Calculated properties

When TiSrBaF6 (space group P4/nmm, No. 129) is calculated with r2SCAN+U, the largest atomic moment is 1.38 μB, the magnetisation is 0.00 T and the lead of parallel spins over the best other order is -58 meV per magnetic atom. When Ti2CoTe5 (space group P-3m1, No. 164) is calculated with r2SCAN+rVV10, the largest atomic moment is 1.93 μB, the magnetisation is 0.01 T, the size of the spin polarisation at Fermi level is 16 % and the lead of parallel spins over the best other order is -24 meV per magnetic atom. We ran r²SCAN on V2Ti3N5 (space group P2/c, No. 13) and found that its largest atomic moment is 1.27 μB, its magnetisation is 0.00 T, its size of the spin polarisation at Fermi level is 0.00 % and its lead of parallel spins over the best other order is -169 meV per magnetic atom. We ran r2SCAN+U on alpha′-V2NaO5 and found that its largest atomic moment is 0.39 μB, its magnetisation is 0.00 T and its lead of parallel spins over the best other order is -8 meV per magnetic atom. When Ca3Ti2O6 (space group C2/m) is calculated with r2SCAN+U, the largest atomic moment is 0.68 μB, the magnetisation is 0.00 T and the lead of parallel spins over the best other order is -15 meV per magnetic atom. We ran r²SCAN on KRu4O8 (space group I4/m) and found that its largest atomic moment is 0.80 μB, its magnetisation is 0.00 T, its size of the spin polarisation at Fermi level is 0.00 % and its lead of parallel spins over the best other order is -65 meV per magnetic atom. When VCu2O3 (space group C2/m, No. 12) is calculated with r2SCAN+U, the largest atomic moment is 1.22 μB, the magnetisation is 0.17 T and the size of the spin polarisation at Fermi level is 100 %. We ran r2SCAN+U on Zn2WO4 (space group P4122) and found that its largest atomic moment is 0.90 μB, its magnetisation is 0.00 T and its lead of parallel spins over the best other order is -106 meV per magnetic atom. When Mn2Au3Si (space group P21/m) is calculated with r²SCAN (remark: the magnetic order is undecided), the largest atomic moment is 4.20 μB, the magnetisation is 0.15 T, the size of the spin polarisation at Fermi level is 3 % and the lead of parallel spins over the best other order is -77 meV per magnetic atom. We ran r2SCAN+U on ZnFeInO4 (space group P4/mmm) and found that its largest atomic moment is 3.71 μB, its magnetisation is 0.00 T and its lead of parallel spins over the best other order is -115 meV per magnetic atom. We ran r2SCAN+rVV10 on PtV2Te3 (space group C2/m) and found that its largest atomic moment is 1.52 μB, its magnetisation is 0.00 T, its size of the spin polarisation at Fermi level is 37 % and its lead of parallel spins over the best other order is -173 meV per magnetic atom. When TiU2C2 (space group Cmcm, No. 63) is calculated with r²SCAN, the largest atomic moment is 0.40 μB, the magnetisation is 0.00 T and the size of the spin polarisation at Fermi level is 0.00 %. When BiIrSbO7 (space group P-1) is calculated with r2SCAN+rVV10, the largest atomic moment is 0.95 μB, the magnetisation is 0.00 T and the lead of parallel spins over the best other order is -85.7 meV per magnetic atom. When MnCoNaRbSe3 (space group Pccn, No. 56) is calculated with r²SCAN, the largest atomic moment is 4.10 μB, the magnetisation is 0.00 T and the lead of parallel spins over the best other order is -175 meV per magnetic atom. When ReW2CrSrNa3O12 (space group P1, No. 1) is calculated with r2SCAN+U, the largest atomic moment is 2.34 μB, the magnetisation is 0.00 T and the lead of parallel spins over the best other order is -110 meV per magnetic atom. When CrGaO3 (space group C2/m, No. 12) is calculated with r2SCAN+U, the largest atomic moment is 2.45 μB, the magnetisation is 0.00 T and the lead of parallel spins over the best other order is -1.6 meV per magnetic atom.